{"formula": "RuRh3", "sg": "I4/mmm", "xc": "r²SCAN", "unit-cell edge length a [Å]": 3.794, "cell parameter along the c axis [Å]": 7.617}
{"formula": "ScCuGe", "sg": "P-62m", "case": "(10-10) surface, 16.7 Å film", "xc": "HSE", "calculated energy gap [eV]": 0.00}
{"formula": "MnFeAl", "sg": "P4/nmm", "case": "(100) surface, 5.6 Å film", "xc": "GGA-PBEsol", "average nearest-neighbor distance [Å]": 2.380, "slab thickness d between the centres of the outermost atoms [Å]": 4.359, "shortest nearest-neighbor distance [Å]": 2.308}
{"formula": "Cu2As2O7", "sg": "C2/c", "case": "Cl substituting for O (site 1 of 4), 1 in 28", "xc": "GGA-PBEsol", "remark": "not the ground state", "substitution energy [eV]": 1.85}
{"formula": "Ti1 V1", "sg": "#129", "xc": "GGA-PBEsol", "remark": "without LO-TO splitting", "top zone-centre optical mode [cm^-1]": 256}
{"formula": "Cs2PbCl2At2", "sg": "I4/mmm", "case": "neutral At-on-Cl antisite, 35-atom cell", "xc": "r²SCAN", "average outward breathing displacement of the defect's nearest neighbours [Å]": 0.254, "largest displacement magnitude among host-lattice atoms [Å]": 0.254}
{"formula": "ordered GaSe0.25S0.75", "sg": "#12", "case": "In dopant on a Ga site (site 4 of 4), substitution level 1/24", "xc": "HSE06+D3(BJ)", "calculated largest energy gap near the Fermi level [eV]": 2.282, "calculated energy of the lowest unoccupied state relative to the highest occupied state [eV]": 2.282}
{"formula": "Al3 Ga2 In1 Se3 Te3", "sg": "#8", "xc": "MS1", "remark": "doubtful: it includes the strain energy of another functional's geometry", "excess enthalpy over a mechanical mixture of Cm InGa5Te3Se3 and Cm InAl5Te3Se3 [meV/atom]": -1.482}
{"formula": "Al1 N1 Y3", "sg": "#63", "case": "neutral vacant Y site (15-fold site), 30-atom supercell", "xc": "r²SCAN+SOC", "electronic density of states near the Fermi level (within about 0.4 eV) [states/eV per atom]": 0.628}
{"formula": "Sc2FeCo3", "case": "(10-10) film, about 8 Å thick (on the ordered crystal's own axes), with Zr for the outermost Sc", "xc": "r²SCAN", "total magnetic moment per atom [μ_B/atom]": 0.94}
{"formula": "Al1 O6 Sc2 V1", "sg": "#146", "case": "Si dopant on an Al site, substitution level 1/4", "xc": "r²SCAN", "unit-cell edge length a [Å]": 5.125, "cell parameter along the c axis [Å]": 13.54, "avg. dopant–NN distance (6 neighbors) [Å]": 1.817, "change in cell volume per atom [%]": -0.485}
{"formula": "barium aluminum sulfide", "sg": "#125", "case": "neutral Al self-interstitial, 28-atom supercell", "xc": "LDA", "total magnetization of the cell [μ_B]": 0.999, "largest single-site spin moment (m_max) [μ_B]": 0.125}
{"formula": "ordered AgBr0.5Cl1.5", "sg": "#6", "xc": "rVV10", "lowest Γ-point phonon frequency excluding acoustic modes (imaginary reported as negative) [cm^-1]": 31.97}
{"formula": "Al2 C4 Ta1 Ti5", "sg": "#164", "case": "neutral vacant Ti site (site 1 of 3), 48-atom simulation cell, with respect to the elemental phases", "xc": "HSE", "remark": "doubtful: it includes the strain energy of another functional's geometry", "energy of formation [eV]": 5.37}
{"formula": "Al1 Mg4 Pt5", "sg": "#123", "case": "Zn dopant on an Al site, substitution level 1/4", "xc": "r²SCAN+SOC", "remark": "doubtful: it includes the strain energy of another functional's geometry", "substitution energy [eV]": 0.91}
{"formula": "Ta5Ru", "sg": "P4/mmm", "case": "(110) surface, 9.1 Å film", "xc": "HSE", "WF [eV]": 4.75}
{"formula": "Fr1 Rb1 Sb3", "sg": "#69", "case": "Sn dopant on a Sb site (site 1 of 2), substitution level 1/18", "xc": "r²SCAN", "substitution energy [eV]": 0.51}
{"formula": "O6 Sn1 Ta2", "sg": "#15", "case": "Ge dopant on a Sn site, substitution level 1/4", "xc": "GGA-PBEsol", "substitution energy [eV]": 0.43}
{"formula": "Co2 Ga9 Sr1", "sg": "#191", "case": "Pd dopant on a Co site, substitution level 1/4", "xc": "WC", "electronic density of states near the Fermi level (within about 0.4 eV) [states/eV per atom]": 0.290}
{"formula": "Mo1 Ta2 Ti1", "sg": "#71", "case": "W dopant on a Ta site, substitution level 1/18", "xc": "SOGGA11", "remark": "doubtful: it includes the strain energy of another functional's geometry", "substitution energy [eV]": -0.08}
{"formula": "Co6 Nb2 Ta5", "sg": "#166", "xc": "MACE-MPA-0 (machine-learned potential)", "cell volume per atom [Å^3/atom]": 14.4}
{"formula": "Ir1 Ru7 Si8", "sg": "#69", "case": "neutral vacant Ru site (site 2 of 3), 32-atom supercell", "xc": "r²SCAN", "average outward breathing displacement of the defect's nearest neighbours [Å]": -0.119, "largest displacement magnitude among host-lattice atoms [Å]": 0.143}
{"formula": "As1 In5 P3 Sb1", "sg": "#8", "case": "neutral interstitial O, 30-atom simulation cell, with respect to the elemental phases", "xc": "GGA-PBEsol", "energy of formation [eV]": -1.47}
{"formula": "YAg8", "sg": "I4/mmm", "case": "(101) surface, 7.6 Å film", "xc": "r²SCAN", "average nearest-neighbor distance [Å]": 2.808, "slab thickness d between the centres of the outermost atoms [Å]": 6.210, "shortest nearest-neighbor distance [Å]": 2.769}